Computed values

Q: What does DFT (r2SCAN) give for Mg5In6Bi (space group Immm)?
A: The plasma frequency is 6.38 eV, the rms Fermi velocity is 9.51 ×10⁵ m/s, the resistivity times mean free path is 12.4 ×10⁻¹⁶ Ω m², the lowest plasma frequency is 5.82 eV, the highest plasma frequency is 6.76 eV and the resistivity times mean free path along best axis is 11.0 ×10⁻¹⁶ Ω m².

Task: estimate the r2SCAN+rVV10 result for C26H22N4O10Zn2 (space group #2).
Answer: energy above hull 203 meV/atom, cohesive energy 5.10 eV/atom and density 1.83 g/cm³

Task: estimate the DFT (r2SCAN) result for Zr4Co7Ge6 (space group #229).
Answer: unscreened plasma energy of free electrons 1.33 eV, lowest plasmon 18.56 eV, sunlight absorbed by an opaque piece 46 %, daylight through a 10 nm film 18 % and mean interband ε2 from 800 to 2500 nm 29

Task: estimate the DFT (r2SCAN) result for LaMg2Ga (space group Cmcm).
Answer: volume 24.6 Å³/atom

Task: estimate the DFT (r2SCAN) result for CuAm3GeS7 (space group #173).
Answer: nearest neighbours (Ge–S) 2.18 Å, nearest neighbours (Cu–S) 2.22 Å and nearest neighbours (Am–S) 2.80 Å

Task: estimate the hybrid DFT (HSE06) result for Sr2Pd3ZnSb4 (space group #115).
Answer: calculated band gap with spin-orbit coupling 0.00 eV

Task: estimate the r2SCAN+rVV10 result for CrW2Se4S2 (space group #7).
Answer: net magnetic moment 0.00 μB/atom

Q: What does DFT (r2SCAN) give for CaZr4S8 (space group #12)?
A: The states at the Fermi level is 0.40 per eV per atom.

Task: estimate the r2SCAN+rVV10 result for RbAgNpS3 (space group #63).
Answer: nearest neighbours (Ag–S) 2.47 Å, nearest neighbours (Np–S) 2.74 Å and nearest neighbours (Rb–S) 3.31 Å

Q: What does DFT (r2SCAN) give for Rh2SnSb (space group #31)?
A: The plasma frequency is 3.53 eV, the rms Fermi velocity is 7.44 ×10⁵ m/s, the resistivity times mean free path is 30.0 ×10⁻¹⁶ Ω m², the lowest plasma frequency is 2.46 eV, the highest plasma frequency is 4.83 eV and the resistivity times mean free path along best axis is 16.3 ×10⁻¹⁶ Ω m².

Q: What does hybrid DFT (HSE06) give for C8H14F2O5 (space group #2)?
A: The calculated least direct gap is 7.65 eV and the calculated band gap with spin-orbit coupling is 7.61 eV.

Q: What does r2SCAN+U give for TlCu2SnF8 (space group #2)?
A: The volume is 16.0 Å³/atom.

Task: estimate the DFT (r2SCAN) result for Hf3Cu4Si4 (space group #71).
Answer: interband ε2 (3 eV) 14 and interband ε2 (5 eV) 11

Task: estimate the DFT (r2SCAN) result for Li2Y2PaS6 (space group C2/m).
Answer: net magnetic moment 0.09 μB/atom

Task: estimate the DFT (r2SCAN) result for Y2Ni3PtGa2 (space group #156) (remark: metallic, and in good metals electrons carry most of the heat).
Answer: bulk over shear modulus 2.38, longitudinal sound speed 4.36 km/s, transverse sound speed 2.26 km/s, mean sound speed 2.53 km/s, Debye temperature 293 K and minimum lattice thermal conductivity 0.75 W/(m K)

Task: estimate the r2SCAN shifted to the HSE06 gap result for Li4CaCu3F12 (space group #204).
Answer: refractive index at long wavelengths 1.49, electronic permittivity 2.23, refractive index at 589 nm 1.50, Abbe number 83, onset of direct absorption at 1 per μm 5.74 eV and calculated onset above band gap 0.21 eV